Calculated properties

Calculations on tetragonal (P42/nmc) Hf0.5Zr0.5O2 with La on 3.12% of the cation sites and F on 1.56% of the anion sites (stress-free, one quasi-random Zr16Hf15LaO63F cell) with hybrid DFT (HSE06) (remark: not checked against measurements; the tetragonal cell is distorted, and is tetragonal only on average) yield a shortest edge of the pseudocubic cell of 5.102 Å, a middle edge of the pseudocubic cell of 5.111 Å and a longest edge of the pseudocubic cell of 5.245 Å. Calculations on the reaction O(surface) + Br2(g) → 2 Br(surface) + 1/2 O2(g) on initially bare bixbyite In2O3(111), after replacing 5.1 O per nm² by 2 Br each (1.78 nm² cell) with rev-vdW-DF2//r²SCAN+rVV10 (remark: not checked against measurements; a rebuilt layer, which a real surface needn't reach) yield a mean reaction energy (from zero up to this coverage) of -0.38 eV. Calculations on BaRu2P2 (space group I4/mmm) (r2SCAN structure) with DFT (r2SCAN) yield a ballistic conductance per area (across the (001) plane) of 0.231 ×10¹⁵ S/m², a ballistic conductance per area (across the (100) plane) of 0.351 ×10¹⁵ S/m², a ballistic conductance per area (across the (110) plane) of 0.341 ×10¹⁵ S/m², a ballistic conductance per area (across the (101) plane) of 0.345 ×10¹⁵ S/m² and a ballistic conductance per area (across the (111) plane) of 0.337 ×10¹⁵ S/m². With rev-vdW-DF2//r²SCAN+rVV10, we obtain for the ligand transfer F* + SiHCl(CH3)2 → H* + SiFCl(CH3)2, which hands H to a top Ga atom (originally bonded to 3 F and 2 O) on fluorinated β-Ga2O3 (010) surface with an F coverage of 11.6 nm⁻² (1.37 nm² cell) (remark: r2SCAN+rVV10 missed its lab check on barriers; the surface is metastable, as it has a lower form) an activation barrier (from the adsorbed state) of 0.49 eV, a transition-state energy (relative to the separated reactants) of -0.37 eV, a reverse barrier (from the adsorbed products) of 0.98 eV and an overall barrier (largest rise from any state to a later one, desorption included) of 0.74 eV. With transition-state theory on r²SCAN+rVV10 (no better than guessing on published processes), we obtain for the initial uptake of bis(ethylbenzene)molybdenum after the inhibitor butanal (100 Pa; a full layer wherever it stays) on TiN(100) (bare) versus OH-terminated a-Al2O3 at 7.2 per nm² (precursor at 10 Pa) (remark: this method missed its lab check on sticking probabilities; first steps on ideal surfaces, not a film's selectivity; one patch of a glass that a learned potential made; the slab has a lower form; this approach missed its lab check on selectivity; uptake on Al2O3 is rough; uptake on TiN(100) is rough) a log10 of the uptake rate on TiN(100) over that on Al2O3 (150 °C) of -43.8. Calculations on the point defect Si_{N} in wurtzite AlN (space group P63mc) (charge 0, spin 1/2, about C1 symmetry, nucleus: Al with 3 N at 1.87 to 1.88 Å and 1 Si at 2.22 Å, 2.22 Å from the atom with the most spin) with DD-PBE0 on HSE06 geometries yield a quadrupole coupling eQVzz/h of ²⁷Al of -2.30 MHz and a net spin on the atom (in its Voronoi cell) of 0.011 electrons. With scalar-relativistic ωB97M-V, we obtain for an isolated system of one neutral krypton atom and one neutral lanthanum atom (lowest electronic state found, relative to the separate atoms) (remark: not checked against measurements) an interaction energy (0.8 Å apart) of 592.6 eV, an interaction energy (0.9 Å apart) of 380.3 eV, an interaction energy (1 Å apart) of 256.1 eV, an interaction energy (1.1 Å apart) of 177.4 eV, an interaction energy (1.2 Å apart) of 124.8 eV and an interaction energy (1.3 Å apart) of 87.97 eV. With RPBE//rev-vdW-DF2, we obtain for CHCC/Ru(10-11) (remark: the same calculation in rev-vdW-DF2 missed its lab check) a formation energy (against CH4(g) and H2(g)) of 3.93 eV.